With vdW-DF-C09, we obtain for V3In [Pm-3n, cubic] a formation energy of 0.17 eV atom⁻¹.